Simulation summary

At the r²SCAN ΔSCF level, an In atom (with a share of the trapped electrons; neighbours O at 2.09, 2.23, 2.31 and 2.59 Å; nearest metal Zn at 2.50 Å; 4.33 Å from the defect) at interstitial H (charge -1; as a hydroxyl; nearest metals Ga at 2.5 Å, Zn at 2.6 Å, Ga at 2.6 Å, In at 2.8 Å and Ga at 3.0 Å) in melt-quenched amorphous InGaZnO$_{4}$ (quench rate 270 K/ps) (remark: not checked against measurements; a learned potential made the glass; metals trap two of the electrons, and in HSE06 such forms are almost never as stable as charge +1; includes a lasting rearrangement of the glass; without the cell's charged background, about 0.2 eV higher per unit of positive charge) shows an In 3d BE shift vs. mean In BE of the defect-free film of -0.41 eV.